Calculations on Ru₁₅InB₂₄ (P3m1) (compare: mixture) with PBEsol yield a volume in PBEsol of 9.42 Å³ per atom and a formation energy in PBEsol of -0.238 eV per atom.
Calculations on Rb₂CeTe₃O₁₂ (011̄2) (R3̄m) with the study of adsorption in HSE06+D4 (starting from r2SCAN's structures) yield an adsorption energy of OH by HSE06+D4 of 1.741 eV.